Computed values

| formula | system | functional | remark | Nb–B nearest-neighbour bond length for charge 0 [Å] | niobium displacement from the lattice site in the 0 charge state [Å] |
|---|---|---|---|---|---|
| c-BAs | Nb_B | r²SCAN | this charge state isn't settled | 2.13 | 2.03 |